With r2SCAN + T-matrix and Boltzmann transport, we obtain for a phosphorus atom occupying a carbon lattice site (PC) in 4H-SiC in P6_3mc (4H, C(k) site, q = +1, free-carrier scattering neglected, directionally averaged) (remark: this method missed its lab check on dopants that give free carriers; the defect's scattering is probably a little low) a lattice thermal conductivity at 300 K (1e17 defects/cm³) of 428 W/(m K), a lattice thermal conductivity at 300 K (1e18 defects/cm³) of 424 W/(m K), a lattice thermal conductivity at 300 K (1e19 defects/cm³) of 394 W/(m K), a lattice thermal conductivity at 300 K (1e20 defects/cm³) of 291 W/(m K) and a lattice thermal conductivity at 300 K (1e21 defects/cm³) of 159 W/(m K).
With PBEsol (partly with r2SCAN force constants) + T-matrix and Boltzmann transport, we obtain for P on Sn's site in rutile SnO2 in P42/mnm (charge +1, no free-carrier scattering, 1e20 defects/cm³, averaged over directions) (remark: the same calculation in r2SCAN missed its lab check on dopants that give free carriers; the defect's scattering is probably a little low) a lattice thermal conductivity at 300 K (free paths limited by boundaries to 20 nm) of 9.00 W/(m K), a lattice thermal conductivity at 300 K (free paths limited by boundaries to 100 nm) of 15.7 W/(m K) and a lattice thermal conductivity at 300 K (free paths limited by boundaries to 1000 nm) of 23.7 W/(m K).
Calculations on a fluorine atom occupying a nitrogen lattice site (FN) in zinc blende BN (defect charge +2, concentration 1e20 cm⁻³, carrier-phonon scattering not included) with HSE06 (partly with r2SCAN force constants) + T-matrix and Boltzmann transport (remark: the same calculation in r2SCAN missed its lab check on dopants that give free carriers) yield a lattice thermal conductivity at 300 K (with only the defect's mass change) of 849 W/(m K).
Calculations on a silicon atom occupying an arsenic lattice site (SiAs) in GaAs (defect charge -1, concentration 1e20 cm⁻³, carrier-phonon scattering not included) with HSE06 (partly with r2SCAN force constants) + T-matrix and Boltzmann transport (remark: the same calculation in r2SCAN missed its lab check on dopants that give free carriers; the defect's scattering is probably a little low) yield a lattice thermal conductivity at 300 K (free paths limited by boundaries to 20 nm) of 6.76 W/(m K), a lattice thermal conductivity at 300 K (free paths limited by boundaries to 100 nm) of 14.8 W/(m K) and a lattice thermal conductivity at 300 K (free paths limited by boundaries to 1000 nm) of 27.8 W/(m K).
Calculations on a sodium interstitial defect (Na_i) in α-Al2O3 (defect charge +1, concentration 1e20 cm⁻³, carrier-phonon scattering not included) with r2SCAN + T-matrix and Boltzmann transport (remark: this method missed its lab check on dopants that give free carriers; the defect's scattering is probably a little low) yield a lattice thermal conductivity at 300 K (perpendicular to c) of 33.8 W/(m K) and a lattice thermal conductivity at 300 K (along c) of 35.0 W/(m K).
Calculations on beryllium at a substitutional site (BeSi) in Si (defect charge -2, concentration 1e20 cm⁻³, carrier-phonon scattering not included) with HSE06 (partly with r2SCAN force constants) + T-matrix and Boltzmann transport (remark: the same calculation in r2SCAN missed its lab check on dopants that give free carriers) yield a lattice thermal conductivity at 300 K (free paths limited by boundaries to 20 nm) of 16.4 W/(m K), a lattice thermal conductivity at 300 K (free paths limited by boundaries to 100 nm) of 38.3 W/(m K) and a lattice thermal conductivity at 300 K (free paths limited by boundaries to 1000 nm) of 74.4 W/(m K).
Calculations on an aluminum interstitial defect (Al_i) in GaN (direction-averaged, defect charge +3, carrier-phonon scattering not included) with PBEsol (partly with r2SCAN force constants) + T-matrix and Boltzmann transport (remark: the same calculation in r2SCAN missed its lab check on dopants that give free carriers; the defect's scattering is probably a little low) yield a lattice thermal conductivity at 300 K (1e17 defects/cm³) of 223 W/(m K), a lattice thermal conductivity at 300 K (1e18 defects/cm³) of 214 W/(m K), a lattice thermal conductivity at 300 K (1e19 defects/cm³) of 162 W/(m K) and a lattice thermal conductivity at 300 K (1e20 defects/cm³) of 72.8 W/(m K).
With HSE06 (partly with r2SCAN force constants) + T-matrix and Boltzmann transport, we obtain for As on Zr's site in monoclinic ZrO2 in P21/c (charge -1, no free-carrier scattering, averaged over directions) (remark: the same calculation in r2SCAN missed its lab check on dopants that give free carriers; the defect's scattering is probably a little low; the host's anharmonic force constants fit less well than usual) a lattice thermal conductivity at 300 K (1e17 defects/cm³) of 11.1 W/(m K), a lattice thermal conductivity at 300 K (1e18 defects/cm³) of 11.1 W/(m K), a lattice thermal conductivity at 300 K (1e19 defects/cm³) of 11.0 W/(m K), a lattice thermal conductivity at 300 K (1e20 defects/cm³) of 10.1 W/(m K) and a lattice thermal conductivity at 300 K (1e21 defects/cm³) of 6.83 W/(m K).
With PBEsol (partly with r2SCAN force constants) + T-matrix and Boltzmann transport, we obtain for a lithium atom occupying a beryllium lattice site (LiBe) in wurtzite BeO in P6_3mc (direction-averaged, defect charge -1, carrier-phonon scattering not included) (remark: the same calculation in r2SCAN missed its lab check on dopants that give free carriers; the defect's scattering is probably a little low) a lattice thermal conductivity at 300 K (1e17 defects/cm³) of 371 W/(m K), a lattice thermal conductivity at 300 K (1e18 defects/cm³) of 369 W/(m K), a lattice thermal conductivity at 300 K (1e19 defects/cm³) of 349 W/(m K), a lattice thermal conductivity at 300 K (1e20 defects/cm³) of 245 W/(m K) and a lattice thermal conductivity at 300 K (1e21 defects/cm³) of 105 W/(m K).
Calculations on an antimony atom occupying a magnesium lattice site (SbMg) in MgO (defect charge +3, concentration 1e20 cm⁻³, carrier-phonon scattering not included) with r2SCAN + T-matrix and Boltzmann transport (remark: this method missed its lab check on dopants that give free carriers; the defect's scattering is probably a little low) yield a lattice thermal conductivity at 300 K (free paths limited by boundaries to 20 nm) of 15.1 W/(m K), a lattice thermal conductivity at 300 K (free paths limited by boundaries to 100 nm) of 22.2 W/(m K) and a lattice thermal conductivity at 300 K (free paths limited by boundaries to 1000 nm) of 29.0 W/(m K).
With HSE06 (partly with r2SCAN force constants) + T-matrix and Boltzmann transport, we obtain for a zinc interstitial defect (Zn_i) in cubic diamond (C) (charge state +2, free-carrier scattering neglected) (remark: the same calculation in r2SCAN missed its lab check on dopants that give free carriers; may not be converged in the phonon mesh; from a small supercell, whose images affect the defect strongly) a lattice thermal conductivity at 300 K (1e17 defects/cm³) of 2570 W/(m K), a lattice thermal conductivity at 300 K (1e18 defects/cm³) of 2300 W/(m K), a lattice thermal conductivity at 300 K (1e19 defects/cm³) of 1330 W/(m K) and a lattice thermal conductivity at 300 K (1e20 defects/cm³) of 366 W/(m K).
Calculations on a carbon atom occupying an oxygen lattice site (CO) in beta-Ga2O3 in C2/m (3-fold O site (bonded to 2 tetrahedral Ga), q = +4, off-site C resembling a vacancy–interstitial pair, without phonon–carrier scattering, orientational average) with HSE06 (partly with r2SCAN force constants) + T-matrix and Boltzmann transport (remark: the same calculation in r2SCAN missed its lab check on dopants that give free carriers; the defect's scattering is probably a little low; rough, as an atom is too loosely held to be harmonic) yield a lattice thermal conductivity at 300 K (1e17 defects/cm³) of 16.2 W/(m K), a lattice thermal conductivity at 300 K (1e18 defects/cm³) of 15.8 W/(m K), a lattice thermal conductivity at 300 K (1e19 defects/cm³) of 13.9 W/(m K), a lattice thermal conductivity at 300 K (1e20 defects/cm³) of 7.78 W/(m K) and a lattice thermal conductivity at 300 K (1e21 defects/cm³) of 2.59 W/(m K).